1. orthorhombic Ca₄Ni₄AlCd (space group Pmmm, orthorhombic): PET-OMat-S (machine-learned potential) volume 20.4 Å³ per atom
2. tetragonal VMnIr₂ (space group P4/mmm, tetragonal): PBEsol (remark: doubtful) lattice constant a 3.782 Å, lattice constant c 3.647 Å, density 15.61 g/cm³, mean distance to the nearest neighbour 2.627 Å
3. monoclinic RuNi₂Cu₃ (space group Pm, monoclinic): r2SCAN density of states within about 0.2 eV of the Fermi level 0.981 states/eV per atom
4. tetragonal Ni₅PdAl₂ (space group I4/mmm, tetragonal): r2SCAN net moment 0.22 μB per atom
5. monoclinic CsAlS₂ (space group C2/c, monoclinic), uniaxial strain ∥ [010]: -2.25%: HLE17 (remark: doubtful) hole mass (harmonic mean over directions) 3.125 m_e
6. Co7Ag (space group P-6m2), +1.2% uniaxial strain along [11-20]: PBEsol volume 11.2 Å³ per atom
7. tetragonal TmMn₂Sn₂ (space group I4/mmm, tetragonal), fixed TmMn₂Ge₂ cell: HSE06 net moment 1.95 μB per atom
8. trigonal LaPtGaO₆ (space group P312, trigonal): MACE-MPA-0 (machine-learned potential) lowest optical phonon at the zone centre (negative if imaginary) 103.0 cm⁻¹